Computed values

Ti$_{5}$PtZn$_{2}$ (I4/mmm); DFT (r2SCAN); mean Ti Bader volume: 12.4 Å3; mean Pt Bader volume: 27.6 Å3; mean Zn Bader volume: 18.2 Å3
cubic perovskite thallium manganese chloride (Pm$\bar{3}$m); r2SCAN+U+rVV10; mean Tl Bader volume: 30.9 Å3; mean Mn Bader volume: 10.7 Å3; mean Cl Bader volume: 27.5 Å3
Cs2AgSbBr6 double perovskite (Fm-3m); r2SCAN+rVV10; mean Cs Bader volume: 40.2 Å3; mean Ag Bader volume: 18.7 Å3; mean Sb Bader volume: 20.0 Å3; mean Br Bader volume: 37.6 Å3
Ti$_{4}$W$_{2}$Si$_{3}$C$_{3}$ (C2/c); DFT (r2SCAN); mean Ti Bader volume: 9.1 Å3; mean W Bader volume: 14.0 Å3; mean Si Bader volume: 18.4 Å3; mean C Bader volume: 11.1 Å3
Ba$_{3}$ZnSi$_{2}$ (P2$_{1}$/c); DFT (r2SCAN); mean Ba Bader volume: 34.1 Å3; mean Zn Bader volume: 30.7 Å3; mean Si Bader volume: 46.5 Å3
Pd$_{3}$PtGe$_{2}$ (Ibam); DFT (r2SCAN); mean Pd Bader volume: 16.8 Å3; mean Pt Bader volume: 17.3 Å3; mean Ge Bader volume: 13.3 Å3
Rb$_{2}$BiTe$_{2}$ (Cmc2$_{1}$); r2SCAN+rVV10; mean Rb Bader volume: 31.0 Å3; mean Bi Bader volume: 39.3 Å3; mean Te Bader volume: 54.6 Å3
NiCuSn$_{2}$ (P$\bar{3}$m1); DFT (r2SCAN); mean Ni Bader volume: 14.2 Å3; mean Cu Bader volume: 14.5 Å3; mean Sn Bader volume: 21.1 Å3
Na$_{2}$CrBr$_{4}$ (C2/m); r2SCAN+U+rVV10; mean Na Bader volume: 9.3 Å3; mean Cr Bader volume: 13.1 Å3; mean Br Bader volume: 39.4 Å3
ZrTiSn (P4/nmm); DFT (r2SCAN); mean Zr Bader volume: 17.8 Å3; mean Ti Bader volume: 14.5 Å3; mean Sn Bader volume: 31.0 Å3
Na$_{3}$LiZn$_{2}$H$_{8}$ (P$\bar{3}$m1); DFT (r2SCAN); mean Na Bader volume: 9.7 Å3; mean Li Bader volume: 3.6 Å3; mean Zn Bader volume: 16.2 Å3; mean H Bader volume: 11.7 Å3
LaCu$_{2}$GaSi (P4/nmm); DFT (r2SCAN); mean La Bader volume: 21.0 Å3; mean Cu Bader volume: 15.5 Å3; mean Ga Bader volume: 17.7 Å3; mean Si Bader volume: 18.4 Å3
Lu$_{2}$Pd$_{2}$O$_{7}$ (Fd$\bar{3}$m); DFT (r2SCAN); mean Lu Bader volume: 11.5 Å3; mean Pd Bader volume: 11.3 Å3; mean O Bader volume: 11.5 Å3
Rh3Ir7 (C2/m); DFT (r2SCAN); mean Rh Bader volume: 12.8 Å3; mean Ir Bader volume: 14.6 Å3
Cs$_{2}$VTe$_{3}$ (Cmcm); r2SCAN+rVV10; mean Cs Bader volume: 40.7 Å3; mean V Bader volume: 12.6 Å3; mean Te Bader volume: 50.1 Å3
Mn$_{8}$Sn$_{2}$B$_{3}$ (Pmmn); DFT (r2SCAN); mean Mn Bader volume: 11.8 Å3; mean Sn Bader volume: 22.4 Å3; mean B Bader volume: 9.4 Å3